Calculated properties

When Heusler Ni2ZrIn [Fm-3m] is calculated with GGA-PBE, the shear modulus of elasticity is 53 GPa and the modulus of elasticity in tension is 141 GPa.